At the DFT (r2SCAN) level, La2Ga7Al (P-4m2) shows an imaginary part of the interband dielectric function at 3 eV of 19 and an imaginary part of the interband dielectric function at 5 eV of 6.0.
According to DFT (r2SCAN), Cu6Al (R-3) has an ε1 at 633 nm of -13 and an ε″(633 nm) of 5.8.
At the DFT (r2SCAN) level, RbKH2 (R-3m) shows an electron DOS mass mde of 1.2 m_0, a NC (300 K) of 3.3e+19 cm⁻³, a splitting between the lowest and second-lowest conduction bands of 1.78 eV, a hole eff. mass of 1.4 m_0, a hole density-of-states effective mass of 3.9 m_0 and an effective density of states at the valence band edge at 300 K of 1.9e+20 cm⁻³.
At the DFT (r2SCAN) level, CaLaPdGa (Amm2) shows an incompressibility of 51 GPa.
At the DFT (r2SCAN) level, SrNi4Ga6 (P-6m2) shows an average Bader charge of Sr of 1.34 e, an average Bader charge of Ni of -0.54 e and an average Bader charge of Ga of 0.13 e.
According to r2SCAN+rVV10, RbLiZnBr4 (P21/m) has a computed lowest direct bandgap of 4.05 eV.
At the DFT (r2SCAN) level, Th2Fe17 (R-3m) shows an enthalpy of formation of 0.01 eV per atom.
At the hybrid DFT (HSE06) level, Li2AcPuO6 (R-3) shows a computed electronic band gap of 3.37 eV.